First-principles data

When atomic Br adsorbed on hydroxylated α-Al2O3(0001), with 15.3 bridging OH per nm² (coverage 0.73 per nm²) is calculated with r²SCAN+rVV10, the shortest bond from adsorbate Br to surface O is 2.47 Å and the shortest H···Br hydrogen-bond distance (surface O-H donor) is 2.62 Å.